DFT results

Task: estimate the r2SCAN result for F on O's site in amorphous InGaZnO4 (at an O site originally bonded to Ga at 1.89 Å, Zn at 2.07 Å, In at 2.13 Å, Zn at 2.15 Å) (remark: a learned potential made the glass; not checked against measurements; one site in one model).
Answer: energy of the oxygen vacancy filling reaction with half a molecule of F2 (defect charge 0 unfilled and +1 filled, Fermi level at the conduction band minimum, negative if favoured) -4.74 eV and energy of the oxygen vacancy filling reaction with half a molecule of F2 (defect charge +2 unfilled and +1 filled, Fermi level at the conduction band minimum, negative if favoured) -3.89 eV

Q: What does r2SCAN+rVV10 give for Ir/1H-WS2 monolayer with one upper-face S monovacancy (one Ir atom, no substrate) (at the site where it settles coming from above)?
A: The Bader charge of Ir is -0.39 e, the Ir magnetic moment (Hirshfeld) is 0.74 μ_B, the net spin magnetization is 1 μ_B and the nearest-neighbour Ir–W distance is 2.51 Å.

Task: estimate the r2SCAN+rVV10 result for SOCl2 adsorbed on the clean Si-Co-Si-terminated CoSi2(111) surface (coverage 0.91 per nm², reacted: split into SO (on Co and Si) and 2 × Cl (on Co and Si), 2 S-Cl bonds opened) (remark: not checked against measurements; other products may be lower).
Answer: energy change on reactive adsorption of the gas-phase molecule (negative if exothermic) -5.22 eV

Task: estimate the PBEsol result for the F adatom on the (0001) surface of Ru (elemental ruthenium) (#194) (dense-packed B step with triangular microfacets, non-reconstructed (01-19) vicinal with an A-B-A-B step sequence and 10.5 Å mean step spacing, step-site F* bound to 2 Ru_edge, one every 8.1 Å of step) (remark: not checked against measurements).
Answer: energy relative to the most stable terrace site -0.43 eV